Calculated properties

At the r2SCAN+rVV10 level, the (11-20) surface of La6Co2Pd (space group P-31m) (3.5 Å film) (remark: doubtful) shows an electronic DOS in a window of about ±0.2 eV centered on the Fermi energy of 1.157 states/eV per atom.
At the LDA level, a film, in (001) orientation, of Ni2PtCo2 (~8 Å thick ({110} of the parent tetragonal lattice)) shows an electronic DOS in a window of about ±0.2 eV centered on the Fermi energy of 1.609 states/eV per atom, a spin polarization near EF of -66.36 % and a largest local spin magnetic moment μ_spin of 1.925 μ_B.
At the r2SCAN+SOC level, Sn3TiSr(11-20) surface (space group P6_3/mmc, no. 194) (film thickness 13.8 Å) shows an electronic DOS in a window of about ±0.2 eV centered on the Fermi energy of 0.626 states/eV per atom.
At the PBEsol level, Zn4IrY5(110) surface (space group P4/mmm, no. 123) (film thickness 9.9 Å) shows an electronic DOS in a window of about ±0.2 eV centered on the Fermi energy of 0.824 states/eV per atom.
According to HSE06, a film, in (110) orientation, of Sn2In3Au3 (~10 Å thick ({110} of the parent tetragonal lattice), outermost In replaced by Sb) has an electronic DOS in a window of about ±0.2 eV centered on the Fermi energy of 0.320 states/eV per atom.
At the r2SCAN level, the (11-20) surface of CsMoTeO6 (space group P312) (5.4 Å film) (remark: doubtful) shows an electronic DOS in a window of about ±0.2 eV centered on the Fermi energy of 0.038 states/eV per atom.
According to SCAN+rVV10, the (11-20) surface of TiCoSi4 (space group R-3m) (5.4 Å film) has an electronic DOS in a window of about ±0.2 eV centered on the Fermi energy of 0.531 states/eV per atom.
At the HSEsol level, Zn2Cu2Ca(100) surface (space group I4/mmm, no. 139) (film thickness 6.2 Å) shows an electronic DOS in a window of about ±0.2 eV centered on the Fermi energy of 0.288 states/eV per atom.
According to PBEsol, TiZrSi4(100) surface (space group Pmma, no. 51) (film thickness 3.6 Å) (remark: doubtful) has an electronic DOS in a window of about ±0.2 eV centered on the Fermi energy of 0.612 states/eV per atom.
At the PBEsol level, the (010) surface of NpPt (space group Cmcm) (5.1 Å film) shows an electronic DOS in a window of about ±0.2 eV centered on the Fermi energy of 4.141 states/eV per atom, a spin polarization near EF of 85.17 % and a largest local spin magnetic moment μ_spin of 3.641 μ_B.
According to r2SCAN+SOC, CuPd2Ta(110) surface (space group P4/mmm, no. 123) (film thickness 10.0 Å) has an electronic DOS in a window of about ±0.2 eV centered on the Fermi energy of 0.598 states/eV per atom.
At the r2SCAN level, Cu2CoSc3(101) surface (space group P4/mmm, no. 123) (film thickness 9.0 Å) shows an electronic DOS in a window of about ±0.2 eV centered on the Fermi energy of 0.781 states/eV per atom, a spin polarization near EF of -0.03 % and a largest local spin magnetic moment μ_spin of 1.158 μ_B.
According to TASK, the (11-20) surface of CaHg2 (space group P6/mmm) (4.9 Å film) (remark: doubtful) has an electronic DOS in a window of about ±0.2 eV centered on the Fermi energy of 0.643 states/eV per atom.
According to rVV10, Nb2PdTe6 (space group C2/m, no. 12) has an electronic DOS in a window of about ±0.2 eV centered on the Fermi energy of 0.315 states/eV per atom.
According to r2SCAN, AlCo3Mn2(010) surface (space group Cmmm, no. 65) (film thickness 17.8 Å) has an electronic DOS in a window of about ±0.2 eV centered on the Fermi energy of 0.593 states/eV per atom, a spin polarization near EF of 35.11 % and a largest local spin magnetic moment μ_spin of 3.557 μ_B.
At the HSE06 level, a film, in (110) orientation, of GaSc3O (approximately 13 Å thick, indexed in the ordered unit cell, with Y on the outermost Sc sites) shows an electronic DOS in a window of about ±0.2 eV centered on the Fermi energy of 0.493 states/eV per atom.
At the r2SCAN level, Hf2N(11-20) surface (space group P-3m1, no. 164) (film thickness 14.4 Å) shows an electronic DOS in a window of about ±0.2 eV centered on the Fermi energy of 0.613 states/eV per atom.
At the r2SCAN+D3(BJ)-ATM+SOC level, the (101) surface of Sr4Mg3 (space group I4/mmm) (8.1 Å film) shows an electronic DOS in a window of about ±0.2 eV centered on the Fermi energy of 0.961 states/eV per atom.
According to optB88-vdW, VTi2N3(010) surface (space group P2_1/m, no. 11) (film thickness 7.4 Å) has an electronic DOS in a window of about ±0.2 eV centered on the Fermi energy of 0.598 states/eV per atom.
At the rVV10 level, a sheet of ZrTe3 (space group P21/m) (3 layers) shows an electronic DOS in a window of about ±0.2 eV centered on the Fermi energy of 0.327 states/eV per atom.
According to PBEsol, Al3Yb(111) surface (space group Pm-3m, no. 221) (film thickness 9.7 Å) has an electronic DOS in a window of about ±0.2 eV centered on the Fermi energy of 0.978 states/eV per atom.
According to LDA, AlLa2Mg(110) surface (space group P4/mmm, no. 123) (film thickness 5.3 Å) has an electronic DOS in a window of about ±0.2 eV centered on the Fermi energy of 0.979 states/eV per atom.
At the rMS-RPBEl level, a film, in (110) orientation, of Sn (≈8 Å thick, Sn → Bi substitution at the outermost Sn sites) shows an electronic DOS in a window of about ±0.2 eV centered on the Fermi energy of 0.451 states/eV per atom.
At the LDA level, GaPtZr4(101) surface (space group P4/mcc, no. 124) (film thickness 8.4 Å) shows an electronic DOS in a window of about ±0.2 eV centered on the Fermi energy of 1.135 states/eV per atom.
At the LDA level, Cu3Pt4W (space group I4/mmm, no. 139) shows an electronic DOS in a window of about ±0.2 eV centered on the Fermi energy of 0.541 states/eV per atom.
At the HSE06 level, CuNiCa2(11-20) surface (space group R3m, no. 160) (film thickness 4.0 Å) shows an electronic DOS in a window of about ±0.2 eV centered on the Fermi energy of 0.469 states/eV per atom.
At the r2SCAN level, a film, in (110) orientation, of Pt2Nb (≈10 Å thick, Nb → Ti substitution at the outermost Nb sites) shows an electronic DOS in a window of about ±0.2 eV centered on the Fermi energy of 0.512 states/eV per atom.
At the PBEsol level, the (101) surface of Sc2HfIn3 (space group P4/mmm) (12.2 Å film) shows an electronic DOS in a window of about ±0.2 eV centered on the Fermi energy of 0.904 states/eV per atom.
According to r2SCAN+SOC, MoTa3(100) surface (space group C2/m, no. 12) (film thickness 13.8 Å) has an electronic DOS in a window of about ±0.2 eV centered on the Fermi energy of 1.090 states/eV per atom.
At the r2SCAN level, Sc6Se5(110) surface (space group C2/m, no. 12) (film thickness 10.8 Å) shows an electronic DOS in a window of about ±0.2 eV centered on the Fermi energy of 0.693 states/eV per atom.
At the HSE06 level, Ta2HfN (space group P4/nmm, no. 129) shows an electronic DOS in a window of about ±0.2 eV centered on the Fermi energy of 0.441 states/eV per atom.
At the WC level, Cu3Ca2O5(100) surface (space group Cmmm, no. 65) (film thickness 7.7 Å) shows an electronic DOS in a window of about ±0.2 eV centered on the Fermi energy of 0.637 states/eV per atom.